Computed values

formula	space group	system	method	result
MgZn2S3	Cmc21	-	r²SCAN	bulk elastic modulus 72 GPa
SrB2C2	-	(100)-cut slab, about 8 Å thick ({110} on the underlying tetragonal axes), with Ga for the outermost B	GGA-PBEsol	E_vac − EF 4.25 eV